DFT results

At the HSE06 hybrid DFT level, the (10-11) face of AlB2-type MgB<sub>2</sub> in P6/mmm (thickness t = 8.5 Å) (remark: doubtful: it includes the strain energy of another functional's geometry) shows a γ<sub>surf</sub> of 1.94 J m-2.
At the HSE03 level, the (010) face of Pd<sub>5</sub>NiGeSi<sub>2</sub> in Amm2 (thickness t = 22.5 Å) shows a WF of 4.62 eV.